Simulation summary

KGd(CO3)F2 (space group Fddd) by DFT-r2SCAN -> E_f -2.93 eV atom⁻¹
NbMo₃B₄ (space group Amm2), (211) facet by BEEF-vdW, on RPBE's structures -> adsorption energy ΔE_H calculated with the BEEF-vdW functional -0.41 eV, E_ads of CO (BEEF-vdW) -1.48 eV, BEEF-vdW adsorption energy difference E_ads(H) − E_ads(CO) 1.07 eV
CaNi₄Sn₂ (space group I4/mcm), (100) facet, NM calculation by DFT-r2SCAN -> work function 3.14 eV
ZrVC₂ (space group R-3m), (10-14) facet by DFT-r2SCAN -> work function 3.75 eV
Na₃Mn₂SbO₆ (space group C2/m) by DFT-r2SCAN -> net spin moment 0.00 μB per atom
δ-WO₃ by DFT-HSE06 -> computed minimum direct band gap 2.99 eV, bandgap calculated with spin–orbit coupling (SOC) 2.96 eV; vs experimental value: band gap = 2.6 eV (δ (triclinic), before transition to ε phase near -40 C)
LaAl₃O₆ (space group C2/c), fluorine interstitial by r2SCAN, against HSE06's band edges -> donor energy level below the bottom of the conduction band 4.49 eV, EA − EV 1.22 eV, ionisation energy of the defect's deepest level with respect to the closer band edge 1.22 eV
Y2RhGe (space group P21/m) by DFT-r2SCAN -> bulk elastic modulus 89 GPa
rock-salt ZrC (space group Fm-3m), (100) surface by DFT-r2SCAN (remark: on (100), next to C and Zr) -> dissociation barrier of adsorbed H₂ (r2SCAN) 0.62 eV, r2SCAN H₂(g) dissociative chemisorption barrier 0.5 eV, E_ads(dissociated H₂, adjacent fragments, r2SCAN) 0.31 eV, TS energy for H₂ bond scission calculated with the r2SCAN meta-GGA 0.50 eV
ordered Hg₀.₅Zn₀.₅O (space group R-3m) by DFT-r2SCAN -> D_calc 9.20 g/cm^3, E_hull (compound itself excluded from the hull) 58 meV per atom, cohesive energy Ec 2.87 eV atom⁻¹
Na₃MoO₄ (space group Pmn2₁) by r2SCAN+U -> bulk elastic modulus 42 GPa
L12 Fe3Ga (space group Pm-3m) by DFT-r2SCAN -> mean formation energy of a set of vacancies 1.81 eV
Hg₂CdTeS₂ (space group Cmc2₁) by r2SCAN+rVV10 -> equilibrium crystal shape (ECS) flatness 1.08, largest {hkl} Wulff area fraction 26 %, Wulff-shape surface energy Σγ_hkl A_hkl/ΣA_hkl 0.35 J/m2, formation energy of a 5 nm nanoparticle -0.250 eV atom⁻¹
Er₄AlS₂ (space group Cmcm), neutral missing sulfur atom by DFT-r2SCAN (remark: 4f moments left out) -> change in total supercell magnetisation on introducing a vacancy 0.00 Bohr magnetons
CdAlSbS (space group R3m) by r2SCAN+rVV10 -> D_calc 4.51 g/cm^3, E_hull (compound itself excluded from the hull) 36 meV per atom, cohesive energy Ec 3.29 eV atom⁻¹
Sc3Sb2Te (space group Immm), interstitial N by r2SCAN+rVV10 -> binding energy (BE) of one additional N atom 0.29 eV, lattice volume expansion due to a single nitrogen interstitial 14.3 Å^3, change in total magnetization of the cell upon insertion of one N atom 0.00 Bohr magnetons
Be₂₆PdSe₂₇ (space group F-43m) by DFT-r2SCAN -> D_calc 4.35 g/cm^3, E_hull (compound itself excluded from the hull) 37 meV per atom, cohesive energy Ec 4.05 eV atom⁻¹, density of states at the Fermi energy 0.05 per eV per atom
cubic double perovskite Ba₂MgWO₆ by derived from HSE06, and from the study of self-trapping (r2SCAN, with the carrier's self-interaction removed), with any spin-orbit correction -> computed bandgap with any SOC correction, minus the depth of the electron polaron level 3.06 eV
Bi2GeTe4 (space group R-3m), (0001) surface by band alignment in G0W0 (on r2SCAN's bands) -> E_vac − E_VBM at the G0W0 level 5.33 eV, E_vac − E_CBM (G_0W_0) 4.56 eV, VBO relative to Si (G_0W_0, lowest-energy facet, positive for a VBM below that of Si) -0.61 eV, G₀W₀ limiting barrier height for carriers from silicon -0.61 eV, ΔEc relative to Si (G₀W₀, lowest-energy surface) 0.06 eV
ordered Mg₀.₂₅Zn₀.₇₅Se (space group Pmn2₁) by DFT-HSE06 -> computed minimum direct band gap 2.79 eV
Ti2AlGe3 (space group Amm2), (001) surface, sites: 1 by RPA, on RPBE's structures -> adsorption energy ΔE_ads of C at the random-phase approximation (RPA) level 1.78 eV, RPA adsorption energy of CO -0.90 eV, adsorption energy difference (C minus CO) in the random phase approximation 2.68 eV
Rh₅In₇ (space group I4mm) by DFT-r2SCAN -> equilibrium crystal shape (ECS) elongation 1.02, equilibrium crystal shape (ECS) flatness 1, Wulff-shape surface energy Σγ_hkl A_hkl/ΣA_hkl 1.16 J/m2, formation energy of a 5 nm nanoparticle -0.207 eV atom⁻¹, sphericity of the equilibrium crystal shape 0.96
Li₂Co₃NbO₈ (space group R-3m) by DFT-HSE06 -> computed band gap 3.65 eV
CaV₅O₇ (space group P2₁) by r2SCAN+U -> volume 10.4 Å^3/atom
Ba2UO3N (space group Immm) by DFT-HSE06 -> computed minimum direct band gap 3.18 eV
Sr₂Si₅N₈ (space group Pmn2₁) by G0W0@r2SCAN -> computed difference between the direct and fundamental G0W0 band gaps without excitonic effects 0.04 eV
AlSb (space group F-43m), (331) surface by DFT-r2SCAN (remark: may be polar) -> E_surf 0.86 J/m2
CdZn3Se4 (space group I-42m), (102) surface by r2SCAN+rVV10 -> IP 5.97 eV
ordered CdSe₀.₂S₀.₈ (space group R3m) by derived from HSE06, and from the study of doping limits (r2SCAN+rVV10, against HSE06's band edges) -> Fermi energy range ΔEF between the two doping limits 2.65 eV
LaPtGa₂ (space group Cmcm) by DFT-r2SCAN -> D_calc 9.39 g/cm^3, E_hull (compound itself excluded from the hull) 45 meV per atom, cohesive energy Ec 4.79 eV atom⁻¹, density of states at the Fermi energy 0.68 per eV per atom
La₃Al (space group Pm-3m) by DFT-r2SCAN -> E_f -0.22 eV atom⁻¹
Fe₂Al₃ (space group I4/mmm) by DFT-r2SCAN -> D_calc 5.17 g/cm^3, E_hull (compound itself excluded from the hull) 57 meV per atom, cohesive energy Ec 4.22 eV atom⁻¹, density of states at the Fermi energy 0.55 per eV per atom